Simulation summary

1. IrSi (iridium monosilicide) (No. 62), vacancy-mediated copper diffusion, Si-site species + V_Si pair, cell setting with b < a < c: RPBE on r2SCAN geometries (remark: not checked against measurements; activation energies built on it missed their lab check) migration energy along [010] 0.68 eV, upper bound on the 3D migration barrier 1.54 eV, energy of the highest solute–vacancy exchange transition state above the lowest-energy solute–vacancy pair 0.34 eV
2. thermal ALD of W on W(110) from WO2Cl2, then Si2H6, doses: 10 Pa for 2 s then 100 Pa for 10 s, with 5 s purges: a mean-field microkinetic model on optB88-vdW//rev-vdW-DF2 (worse than guessing on published processes) (remark: this model missed its lab check; some by-products' volatility is assumed; saturation is unsure, as dense layers rebuild the surface; no growth of W, with solid SiO2 favoured; that may be false, as this functional puts deposition too far uphill) net W growth per cycle at 100 °C 0.00 atoms/nm², net W growth per cycle at 200 °C 0.00 atoms/nm², net W growth per cycle at 300 °C 0.00 atoms/nm², net W growth per cycle at 400 °C 0.00 atoms/nm²
3. amorphous In-Ga mixed oxide with a molar In-to-Ga ratio of 2:1, O atom (neighbours Ga at 2.04 Å (which has 6 O), In at 2.12 Å (5 O), In at 2.19 Å (6 O), In at 2.26 Å (7 O)), non-defective cell, melt-quench realization 2, spectrum broadened by 1 eV, photon energies calibrated using the experimental ZnO peak: LAK with a full core hole on r2SCAN geometries (remark: such values missed their lab check; a learned potential made the glass) O K-edge absorption threshold (taken at a cross-section of 0.25 Mb) 532.13 eV, spectral centroid Ec of the oxygen K-edge absorption in the range 528 to 548 eV 538.11 eV, O K-edge XANES peak energy (peak 1 of 3) 534.5 eV, photon energy of O K-edge absorption peak 2 of 3 538.9 eV, O K-edge absorption peak energy (3rd of 3 peaks) 540.8 eV
4. pristine GaN(10-10), N atom (bonded to 2 C, and to Ga of the surface) of intact adsorbed pyridine, coverage 1.01 × 10¹⁴ cm⁻²: r2SCAN ΔSCF on r2SCAN+rVV10 geometries (remark: its lab check passed, but had no case like this; less sure, as electrons probably drifted into a level that the hole pulls down) N 1s core-level binding energy (CLBE, from the surface's pre-adsorption vacuum level, aligned to one measured peak) 405.53 eV, ΔEB(N 1s) relative to the substrate line 3.74 eV, N 1s core-level shift from the substrate line (final-state part only) 1.11 eV